First-principles data

PBEsol run on LaIrSbO6 (space group P312), -3% biaxial strain in the (0001) plane finished: net magnetization = 0.11 μ_B/atom
HSE06 run on orthorhombic Fe4CoNi2 (space group Fmm2, #42), +3% equibiaxial strain in (001), other strain components zero finished: calculated band-gap energy = 0.00 eV
r2SCAN-L run on orthorhombic BaCu3O4 (space group Cmmm, #65), +2.25% [001] uniaxial strain (remark: doubtful) finished: net magnetization = 0.12 μ_B/atom
MACE-MPA-0 (machine-learned potential) run on orthorhombic Ca2GeO4 (calcium orthogermanate) (space group Ama2, #40) finished: formation enthalpy = -2.64 eV per atom
PBEsol run on trigonal Mg4S2SeTe (space group P3m1, #156), -2% (0001) biaxial strain finished: average volume per atom = 25.3 Å³/atom
HISS run on monoclinic Ni4AgPdSn8 (space group C2/m, #12), -3% (001) biaxial strain finished: calculated band-gap energy = 0.00 eV
DD-RSH-CAM run on triclinic C4H15B11Br6Ge (space group P-1, #2) finished: calculated direct gap Eg,dir = 6.683 eV
PET-OMat-S (machine-learned potential) run on trigonal BaFeS2O8 (space group P-3m1, #164), -1.5% [0001] uniaxial strain finished: strain energy Es = 0.557 meV per atom, applied uniaxial stress (σ > 0 for tension) = -0.763 GPa
PBEsol run on Ti5Al (space group P-62m) finished: average volume per atom = 16.4 Å³/atom
GFN1-xTB (tight binding) run on trigonal GaBi4Se7 (space group P-3m1, #164) finished: second-order elastic constant C44 = 16.98 GPa, isotropic Poisson ratio (VRH) = 0.359
r²SCAN run on orthorhombic Sc5Bi (space group Cmmm, #65) finished: average volume per atom = 24.2 Å³/atom
HSE06+BSE run on triclinic Si6H16O4P2 (space group P-1, #2) finished: binding energy of the first direct exciton = 1.216 eV, n at 589 nm including e–h interaction = 1.976
r²SCAN run on tetragonal Mn4CoPtNi4 (space group P4/m, #83), +3% (001) biaxial strain (remark: not the ground state) finished: density of electronic states g(E) within roughly 0.2 eV on either side of the Fermi level = 0.434 states/eV per atom, spin polarization P close to the Fermi level = -24.61 %, max. atomic spin moment ms = 3.702 μB
r²SCAN run on tetragonal SrPO3 (space group I4/mmm, #139) finished: strong-absorption onset (α = 10 μm⁻¹) = 2.663 eV, reflectivity at 589 nm = 20.62 %, refractive index at a wavelength of 589 nm = 2.664, imaginary part of the refractive index at 589 nm = 0.000, refractive index at a wavelength of 193 nm = 1.976, imaginary part of the refractive index at 193 nm = 0.324
PBEsol run on tetragonal RbAlHf2O6 (space group P4/mmm, #123) (remark: doubtful) finished: hole effective mass mh* harmonically averaged over directions = 2.513 m_e
HSE06+D3 run on cubic Rn (space group Fm-3m, #225) finished: CBM effective mass = 0.37 m_e
LDA run on hexagonal Ti5W (space group P6/mmm, #191) (remark: doubtful: it includes the strain energy of another functional's geometry) finished: formation enthalpy = 0.06 eV per atom
AM05 run on tetragonal BaCrS2 (space group P4/nmm, #129), moments alternating up-down-up-down (remark: doubtful: the gap is so narrow that the bands may be crossed or inverted) finished: calculated band-gap energy = 0.02 eV
HSE06 run on orthorhombic Zr2Mo2CN3 (space group Imm2, #44) finished: calculated band-gap energy = 0.00 eV
PET-OMat-S+D3(BJ) (machine-learned potential) run on cubic SiF4 (silicon tetrafluoride) (space group I-43m, #217) finished: G_VRH = 5.68 GPa, E_Hill = 14.49 GPa, second-order elastic constant C11 = 14.80 GPa, second-order elastic constant C12 = 8.75 GPa, second-order elastic constant C44 = 8.65 GPa, isotropic Poisson ratio (VRH) = 0.276
r²SCAN run on triclinic Cu2HgGeS4 (space group P1, #1) finished: density of electronic states g(E) within roughly 0.4 eV on either side of the Fermi level = 0.184 states/eV per atom, energy relative to the I-42m ordering = 87.99 meV per atom
HSE06 run on tetragonal K3SeO4F (space group I4/mcm, #140) finished: calculated band-gap energy = 6.15 eV
EAM (force field) run on rhombohedral Co2Cu5Al (space group R-3m, #166), +1.5% [0001] uniaxial strain finished: average volume per atom = 12.3 Å³/atom
r²SCAN run on Sc2InS (space group R3m) finished: formation enthalpy = -1.29 eV per atom